We ran r²SCAN+rVV10 with HSE06 band edges on TiSi₂ (010) (Cmcm)/cubic CsPbCl₃ (100) (remark: this method failed a lab check: a barrier's change between two metals on one substrate) and found that its p-SBH is 1.02 eV.

We ran r²SCAN+rVV10 on R-3c LaAlO3(01-12) on I41/a CaWO4(001) and found that its shortest interfacial contact distance is 2.24 angstrom.

When the YF₃ (111)–Al (111) interface is calculated with r²SCAN+rVV10 (remark: this method failed a lab check: a work of adhesion's change between two substrates), the work of separation is 0.500 J m⁻², the work of adhesion Wad (at most 2γ_metal) is 0.505 J m⁻² and the Young–Dupré contact angle is 121 °.

When Pm-3n W(110) on Fd-3m Lu2Sn2O7(110) is calculated with r²SCAN+rVV10 (remark: this method failed a lab check: work of separation), the work of separation is 2.44 J m⁻².